First-principles data

| Compound | Symmetry | Theory | Computed E_gap [eV] |
|---|---|---|---|
| Li4CrW2SbO12 | #1 | HSE06 | 2.8 |
| La3CoZn2 | #62 | r²SCAN | 0.0 |